With LAK on r2SCAN geometries, we obtain for an In atom (with a share of the trapped electrons; neighbours O at 2.16, 2.18, 2.18 and 2.25 Å; nearest metal In at 2.89 Å; 2.48 Å from the defect) at an O vacancy holding one H (charge -1; as H on metal; the missing O was bonded to 1 In and 2 Ga; nearest metals Ga at 1.7 Å, Ga at 1.8 Å, In at 2.5 Å, Ga at 3.4 Å and Zn at 3.4 Å) in amorphous InGaZnO4 (cooled at 270 K/ps) (remark: such values missed their lab check, which had only other elements; a learned potential made the glass; metals trap two of the electrons, and in HSE06 such forms are almost never as stable as charge +1; includes a lasting rearrangement of the glass) a ¹¹⁵In quadrupolar coupling constant C_Q of -168 MHz and an EFG asymmetry parameter η of 0.67.